Calculated properties

Bi₂O₂Te in #139, shear strain of +1.5% between the [100] and [001] directions by r2SCAN-L → elastic strain energy 0.273 meV atom⁻¹, stress in shear 0.361 GPa
Ge₂MnTe₄ in #166, (0001)-plane biaxial strain: +1% by r2SCAN+rVV10 (remark: doubtful) → elastic strain energy 1.481 meV atom⁻¹
Pt3Cu4 in R3m, +2% biaxial strain in the (0001) plane by MEAM (force field) → elastic strain energy 8.959 meV atom⁻¹, average in-plane stress (tensile positive) 5.082 GPa
SnO2 in Fd-3m, +3% shear strain between [110] and [001] by rigid-ion Morse (force field) → elastic strain energy 3.131 meV atom⁻¹, stress in shear 2.220 GPa
Ba₂Pd₆GaAs in #166, [0001] axis strained uniaxially by -0.5% by MACE-MPA-0 (machine-learned potential) → elastic strain energy 0.070 meV atom⁻¹, σ_uniaxial (tensile > 0) -0.199 GPa
BeHg₄Se₅ in #82, (100)-plane biaxial strain: -1.6% by DFT (PBEsol) → elastic strain energy 2.533 meV atom⁻¹, average in-plane stress (tensile positive) -0.984 GPa
BaTl₂O₄ in #63, [001] axis strained uniaxially by +1% by r2SCAN meta-GGA → elastic strain energy 0.429 meV atom⁻¹, σ_uniaxial (tensile > 0) 0.954 GPa
Sr₂Zn₂As₃ in #12, (001) in-plane biaxial strain of -3.6%, no out-of-plane cell relaxation by PET-OMAD-S (machine-learned potential) → elastic strain energy 25.79 meV atom⁻¹, average in-plane stress (tensile positive) -5.375 GPa
CdGa₄Sb₄S in #160, +2.4% uniaxial deformation along [112̄0], cell otherwise fixed by vdW-DF2 → elastic strain energy 3.215 meV atom⁻¹, σ_uniaxial (tensile > 0) 1.437 GPa
Mo3WO12 in Cm, +2% biaxial strain in the (001) plane by rev-vdW-DF2 → elastic strain energy 7.357 meV atom⁻¹, average in-plane stress (tensile positive) 4.574 GPa
TiCoNi2 in P4/mmm, +1% biaxial strain in the (001) plane by SevenNet-l3i5 (machine-learned potential) → elastic strain energy 1.823 meV atom⁻¹, average in-plane stress (tensile positive) 2.445 GPa
MgPb₃Sn₂S₆ in #156, (0001)-plane biaxial strain: -1.5% by SevenNet-0 (machine-learned potential) → elastic strain energy 2.143 meV atom⁻¹, average in-plane stress (tensile positive) -0.924 GPa
γ-PbGe₄O₉, +3.6% uniaxial deformation along [100], cell otherwise fixed by r2SCAN meta-GGA → elastic strain energy 7.883 meV atom⁻¹, σ_uniaxial (tensile > 0) 5.804 GPa
Hg₅S₃Se₂ in #8, [010] axis strained uniaxially by +1.6% by Stillinger-Weber (force field) → elastic strain energy 1.272 meV atom⁻¹, σ_uniaxial (tensile > 0) 0.969 GPa
Mg₂Co₂Ga₃ in #12, (001)-plane biaxial strain: +2% by PET-OMat-S (machine-learned potential) → elastic strain energy 3.704 meV atom⁻¹, average in-plane stress (tensile positive) 1.741 GPa
La₂Mo₄O₁₅ in #14, (001) in-plane biaxial strain of +1%, no out-of-plane cell relaxation by r2SCAN meta-GGA → elastic strain energy 1.151 meV atom⁻¹, average in-plane stress (tensile positive) 1.245 GPa
In₂GaAlO₆ in #8, (010) in-plane biaxial strain of +1%, no out-of-plane cell relaxation by r2SCAN meta-GGA → elastic strain energy 2.069 meV atom⁻¹, average in-plane stress (tensile positive) 3.268 GPa
Sc3Ni in Cmcm, -4.5% biaxial strain in the (001) plane by MACE-MPA-0 (machine-learned potential) → elastic strain energy 20.56 meV atom⁻¹, average in-plane stress (tensile positive) -3.499 GPa
Sc₅SiSe₄S in #12, (001)-plane biaxial strain: -2% by PET-OMAD-S (machine-learned potential) → elastic strain energy 8.862 meV atom⁻¹, average in-plane stress (tensile positive) -3.512 GPa
double perovskite Ca₂LaNbO₆, +1% uniaxial deformation along [001], cell otherwise fixed by DFT (PBEsol) → elastic strain energy 0.600 meV atom⁻¹, σ_uniaxial (tensile > 0) 1.784 GPa
CdTe, shear strain of +1.5% between the [001] and [110] directions by DFT (PBEsol) → elastic strain energy 0.477 meV atom⁻¹, stress in shear 0.298 GPa
CeZnIn in #194, (112̄0)-plane biaxial strain: +0.75% by SevenNet-0 (machine-learned potential) → elastic strain energy 0.384 meV atom⁻¹, average in-plane stress (tensile positive) 0.343 GPa
Cu₄Zn₅ in #139, (001)-plane biaxial strain: +1% by r2SCAN meta-GGA (remark: doubtful) → elastic strain energy 0.614 meV atom⁻¹
Nb₂Si₃C₅ in #119, (001)-plane biaxial strain: -3.6% by SevenNet-l3i5 (machine-learned potential) → elastic strain energy 24.03 meV atom⁻¹, average in-plane stress (tensile positive) -8.781 GPa
Ag₇Al₃ in #12, shear strain of +0.75% between the [001] and [010] directions by EAM (force field) → elastic strain energy 0.128 meV atom⁻¹, stress in shear 0.325 GPa
Ge₇Si in #115, [100] axis strained uniaxially by +1% by PET-OMAD-S (machine-learned potential) → elastic strain energy 0.746 meV atom⁻¹, σ_uniaxial (tensile > 0) 1.060 GPa
ScBiO₄ in #65, (010) in-plane biaxial strain of +1%, no out-of-plane cell relaxation by MACE-MPA-0 (machine-learned potential) → elastic strain energy 3.130 meV atom⁻¹, average in-plane stress (tensile positive) 3.595 GPa
SnSb2O6 in C2/c, -2.4% biaxial strain in the (001) plane by MACE-MPA-0 (machine-learned potential) → elastic strain energy 8.756 meV atom⁻¹, average in-plane stress (tensile positive) -4.445 GPa
L12 PtCu₃, [110] axis strained uniaxially by +3% by MACE-MPA-0 (machine-learned potential) → elastic strain energy 4.842 meV atom⁻¹, σ_uniaxial (tensile > 0) 3.685 GPa
LaYScGaC in Pmmm, +1.6% biaxial strain in the (001) plane, other dimensions held by PET-OMat-S (machine-learned potential) → elastic strain energy 6.130 meV atom⁻¹, average in-plane stress (tensile positive) 2.603 GPa
Cs2TlAlCl6 in Fm-3m, -1.5% biaxial strain in the (111) plane by PET-OMat-S+D3(BJ) (machine-learned potential) → elastic strain energy 1.079 meV atom⁻¹, average in-plane stress (tensile positive) -0.361 GPa
Au₂Co₂TeO₆ in #12, (010)-plane biaxial strain: +3% by r2SCAN meta-GGA (remark: doubtful) → elastic strain energy 16.36 meV atom⁻¹